Compound	Space group	Functional	Differential Raman cross-section per unit volume of the most intense peak between 1800 and 2800 cm⁻¹ [10⁻⁹ per cm and steradian]
CsRu(CN)₃	No. 160	r²SCAN+rVV10	2727.6
Cs₂RuOs(CN)₆	No. 225	r²SCAN+rVV10	6271.4
potassium lithium carbide KLiC₂	No. 62	r²SCAN+rVV10	252.3